## C4Cl3CoO4Ge (R3), at 0.5 GPa
r2SCAN+D3(BJ) results
unit-cell parameter a: 9.688 Å
unit cell dimension c: 8.754 Å
ρ_calc: 2.450 g/cm³
mean nearest-neighbour (NN) spacing: 1.500 Å
shortest Cl–neighbor distance in the first coordination shell: 2.157 Å
d_max from Cl to its first coordination shell: 2.157 Å

## Ga3N2As (R3)
LAK results
remark: doubtful: it includes the strain energy of another functional's geometry
formation energy per atom: -0.28 eV per atom

## FeN3O3Br (P63mc), P = 3 GPa
MGGAC results
remark: doubtful
mh* (harmonic average over directions): 2.673 m0

## palmierite-type strontium orthovanadate
LDA results
remark: doubtful
mh* (harmonic average over directions): 2.027 m0

## Ga4AlN2P3 (R3m), P = 10 GPa
r2SCAN results
mean atomic volume: 15.1 Å³ per atom

## BaSrSbBr (R3m)
PBEsol+D3(BJ) results
mh* (harmonic average over directions): 0.454 m0

## ordered Au2Si0.25Ge0.75S3 (P1)
r2SCAN results
calculated lowest direct bandgap: 1.604 eV

## Cu8Ge (I4/mmm)
r2SCAN results
electronic DOS in a window of about ±0.2 eV centered on the Fermi energy: 0.252 states/eV per atom

## NbMo2CrN4 (P3m1), P3m1 order with 9% unlike pairs
BEEF-vdW results
mean atomic volume: 9.9 Å³ per atom

## CaSn2S3 (P-3m1)
HSE06 results
formation energy per atom: -0.98 eV per atom

## Th4N2Bi2SO (C222)
M06-HF results
calculated lowest direct bandgap: 5.161 eV

## ordered Cd0.25Hg0.25Zn0.5S (Ama2)
N12 results
effective mass of electrons: 0.15 m0

## Sr3Zn6Al3PbGe2 (Fmm2)
r2SCAN results
electronic DOS in a window of about ±0.4 eV centered on the Fermi energy: 0.256 states/eV per atom

## La3RuIn (Fmmm)
PET-OMat-S (machine-learned potential) results
mean atomic volume: 29.0 Å³ per atom

## ordered Ba3Mg0.5Hg0.5 (I4/mmm)
r2SCAN+SOC results
mean atomic volume: 52.3 Å³ per atom

## Fr2AgBr6 (Fm-3m)
PBEsol results
mean atomic volume: 32.7 Å³ per atom

## Pb2Cr3As2O2 (I-4m2), biaxially strained by -2% in the (001) plane
PBEsol results
magnetization M: 0.37 Bohr magnetons per atom

## Ta5Cr4 (I4/mmm), -3% biaxial strain in the (110) plane, other dimensions held
SevenNet-l3i5 (machine-learned potential) results
strain-induced change in total energy: 40.36 meV/atom
mean biaxial stress (tension positive): -15.25 GPa

## Mg8SeTe7 (Fmm2), +1.5% biaxial strain in the (100) plane, other dimensions held
HSE06 results
effective mass of electrons: 0.19 m0

## TiCo4Pt (F-43m), biaxially strained by -1% in the (111) plane
LDA results
strain-induced change in total energy: 2.785 meV/atom
mean biaxial stress (tension positive): -4.174 GPa

## Ag5Pt4Ni (Pmmm)
HSE06 results
remark: doubtful: it includes the strain energy of another functional's geometry
formation energy per atom: 0.03 eV per atom

## Rh5PtNi4 (P3m1), -1.2% uniaxial strain along [0001]
SevenNet-0 (machine-learned potential) results
strain-induced change in total energy: 1.476 meV/atom
uniaxial stress (+ tensile, − compressive): -2.951 GPa

## BaSrRhSi (R3m)
PBEsol results
remark: doubtful
mean Fermi velocity ⟨vF⟩: 2.419 10⁵ m/s

## BiF3 (bismuth trifluoride) (P63/mmc)
rSCAN results
mh* (harmonic average over directions): 1.670 m0

## Ag3AuHg2O8 (P-1)
HSE06 results
mean atomic volume: 12.9 Å³ per atom

## Hf8Ru3Ni (P4/mmm)
PBEsol results
formation energy per atom: -0.41 eV per atom

## Hf3CoNi2Si3 (P3m1), +4.5% [0001] uniaxial strain
SevenNet-0 (machine-learned potential) results
strain-induced change in total energy: 6.843 meV/atom
uniaxial stress (+ tensile, − compressive): 2.883 GPa

## HfZrAg (P4/mmm)
PET-MAD-S 1.6 (machine-learned potential) results
remark: without LO-TO splitting
highest phonon wavenumber at q = 0 (without LO–TO splitting): 187 cm⁻¹

## SbAs3S4Te2 (Cm), at the lattice parameters of SbGa3S4Te2
HSE06 results
calculated energy band gap: 1.04 eV

## SnGe3S4 (Pmmm)
PET-MAD-S 1.6 (machine-learned potential) results
mean atomic volume: 21.2 Å³ per atom

## ordered P2Te0.25Se2.75 (P1)
LDA results
remark: doubtful
mh* (harmonic average over directions): 2.108 m0

## AgInZnGeTe4 (I-4)
PET-OMAD-S (machine-learned potential) results
remark: without LO-TO splitting
highest phonon wavenumber at q = 0 (without LO–TO splitting): 174 cm⁻¹